First-principles data

Task: estimate the B3LYP-D4/C-PCM with 12 explicit outer waters result for the [Fe(CN)₆]³⁻ trianion in the aqueous phase (octahedral, doublet, ligand bound by 6 C; ligand, in any protonation state: cyanide).
Answer: mean coordination bond length ⟨Fe–C_lig⟩ 1.953 Å, number of solute–outer water hydrogen bonds with the solute as donor 0.00 and H-bond count with outer waters (solute as acceptor) 10